Calculated properties

At the r²SCAN level, a neutral C interstitial defect (C_i) in La2Pd5P2 (space group #123) (36-atom simulation cell, with respect to the elemental phases) shows an energy of formation of 1.62 eV.
According to HSE06+D3(BJ), ordered NbSe1.75S0.25 (space group #156) has an atomic volume of 19.7 Å3/atom.
According to HSE12, a (001) slab of black orthorhombic cesium lead triiodide (8.8 Å thin film) has a calculated Eg^dir of 3.765 eV.
At the r²SCAN level, a neutral N interstitial in La2PtGa (space group P21/m) (32-atom cell, from the pure elements) shows an energy of formation of -1.62 eV.
According to r²SCAN, A15 V3Al has a density of states within about 0.4 eV of the Fermi energy of 1.426 states/eV per atom.
At the r²SCAN level, the (001) surface of IrNi2 (space group I4/mmm) (10.3 Å film) shows an average nearest-neighbor distance of 2.483 angstrom, a z_max − z_min of the slab's atomic positions of 8.468 angstrom and a shortest interatomic distance d_min of 2.461 angstrom.
According to PET-MAD-S 1.6 (machine-learned potential), Cd2ZnS2Te (space group #44) has an isotropic shear modulus μ (Hill approximation) of 18.55 GPa, a VRH-averaged elastic modulus E of 49.96 GPa, a polycrystalline Poisson's ratio ν (Hill average) of 0.347, a longitudinal acoustic velocity (polycrystalline average) of 3.947 km s⁻¹, a S-wave velocity of the polycrystalline material of 1.913 km s⁻¹ and a Debye temperature from elastic constants of 215.2 K.
At the r2SCAN+D3(BJ)-ATM level, a neutral Cu vacancy defect (Vac_Cu) in CaCuO2 (space group #63) (32-atom host supercell) shows a density of states within about 0.4 eV of the Fermi energy of 0.135 states/eV per atom.
At the optB86b-vdW level, a Hf dopant on an Ag site (Hf_Ag) in chalcopyrite silver aluminium sulfide (1 in every 8 substituted) (remark: doubtful: the moment doesn't fit the electron count, so bands are partly filled on this k-mesh) shows a total magnetic moment per cell of 2.769 Bohr magnetons and a largest atomic spin magnetic moment of 1.129 Bohr magnetons.
According to r²SCAN, a Sc dopant on an Al site (Sc_Al) (site 2 of 2) in D022 niobium trialuminide (space group #139) (1 in every 27 substituted) has a lattice parameter a of 3.854 angstrom, a length of lattice vector c of 8.633 angstrom, an average distance from the dopant site to its 12 nearest neighbors of 2.876 angstrom and a lattice volume change on a per-atom basis of 1.663 %.
According to HISS, hedyphane (Ca2Pb3As3O12Cl) has a calculated bandgap energy of 5.30 eV.
According to HSE, a (100) slab of KNa2VO4 (space group #121) (14.3 Å thin film) has a calculated Eg^dir of 5.018 eV.